DFT results

| formula | space group | functional | result |
|---|---|---|---|
| CrMnFe | #156 | r2SCAN | ρλ figure of merit along the worst transport axis 13.0 ×10⁻¹⁶ Ω m²; current spin polarisation P 28 % |
| KGdCu₂F₈ | #97 | r²SCAN+U | mean Bader atomic volume of potassium 17.2 Å3; mean Bader atomic volume of gadolinium 13.7 Å3; mean Bader atomic volume of copper 10.9 Å3; mean Bader atomic volume of fluorine 14.0 Å3 |
| LaScZn₂In₂ | #156 | r2SCAN | La 5d contribution to N(EF) in states per eV per La atom 0.36; La 4f contribution to N(EF) in states per eV per La atom 0.022; Sc 3d contribution to N(EF) in states per eV per Sc atom 0.45; Zn 3d contribution to N(EF) in states per eV per Zn atom 0.007; In 5s contribution to N(EF) in states per eV per In atom 0.005; In 5p contribution to N(EF) in states per eV per In atom 0.14 |
| Ti₂CoNi | #38 | r2SCAN | ħω_p 3.24 eV; rms Fermi velocity ⟨v_F²⟩^(1/2) 2.59 ×10⁵ m/s; λ × ρ0 13.0 ×10⁻¹⁶ Ω m²; minimum unscreened plasma frequency 2.89 eV; maximum plasma frequency 3.65 eV; product of resistivity and electron mean free path along the most favourable axis 10.9 ×10⁻¹⁶ Ω m² |